Calculated properties

- Cs$_6$BeBi$_2$Te (R-3m, #166), temperature: 300: Boltzmann equation in r2SCAN+rVV10 mean phonon thermal conductivity κ$_{ph}$ at room temperature calculated using r2SCAN with van der Waals corrections 0.49 W/m·K, 300 K lattice thermal conductivity (LTC) in the lowest-κ direction from r2SCAN Boltzmann transport calculations 0.43 W/m·K, κ$_{ph}$ anisotropy ratio (max/min, 300 K, r2SCAN-BTE) 1.22, r2SCAN Boltzmann-equation mean phonon linewidth relative to frequency at room temperature 4.30 %, off-diagonal fraction κ$_{OD}$/κ$_L$ at room temperature (BTE, r2SCAN) 14.51 %